Calculated properties

Calculations on LiTi3N4 (Cmmm) with r2SCAN yield a mean atomic volume of 9 Å³/atom. Calculations on V3Cr3C (Fd-3m) with r2SCAN yield a mean atomic volume of 11 Å³/atom. With HSE06, we obtain for LiCaCuSn2Te4 (R3m) a mean atomic volume of 29 Å³/atom. With r2SCAN, we obtain for Pd2Ga2O7 (P2/m) a mean atomic volume of 11 Å³/atom. With r2SCAN+U, we obtain for ErZr3Ru4 (Im-3m) a mean atomic volume of 18 Å³/atom. With r2SCAN, we obtain for NbBe2C2 (P63/mmc) a mean atomic volume of 9 Å³/atom. With r2SCAN+rVV10, we obtain for KTcO3 (Pm-3m) a mean atomic volume of 12 Å³/atom. With r2SCAN+rVV10, we obtain for CrBS3 (R-3c) a mean atomic volume of 16 Å³/atom. With revTPSS, we obtain for Ag3GaAl5 (P3m1) a mean atomic volume of 16 Å³/atom. Calculations on Sb5Te4 (P-3m1) with r2SCAN+rVV10 yield a mean atomic volume of 32 Å³/atom. Calculations on ScCoSn (P-62m) with r2SCAN yield a mean atomic volume of 17 Å³/atom. With r2SCAN, we obtain for Pd6Ag5Zn (Immm) a mean atomic volume of 16 Å³/atom.